Computed values

Within r²SCAN+rVV10, the reaction Si-Si + NH3 → Si-NH2 + H-Si of one molecule with one Si-Si bond in hydrogenated amorphous silicon-carbon alloy (a-SiC:H) with 42 at.% H (model composition Si40C44H60) (at one 2.21 Å bond picked as typical, with the attacked Si bonded to 1 H, 2 C and 1 Si, and the leaving Si to 3 C and 1 Si at angles of 88°, 100° and 115° to the bond, with the molecule beside it, before it reacts) (remark: the glass is a bond-switching model) is found to have an interatomic distance between the attacked and leaving silicon atoms of 2.21 Å, a d(Si–N) between the attacked atom and the N from the molecule of 4.12 Å, a N(molecule)–H(transferred) distance of 1.02 Å and a distance between the leaving Si and the transferred H of 4.34 Å.